Simulation summary

Crystal	Case	Functional	Remark	Polarization reversal barrier [meV per formula unit]	Energy difference between the reversed and initial states at fixed dopant positions [meV per formula unit]	Half the switched polarization along c [μC/cm2]
Zn and Ta co-doped wurtzite GaN (4.17% and 2.08% of cation sites, respectively)	zero stress, single Ga₄₅Zn₂TaN₄₈ SQS, homogeneous polarization switching via the nonpolar h-BN-like phase	LDA	not checked against measurements	439.1	0.7	135.5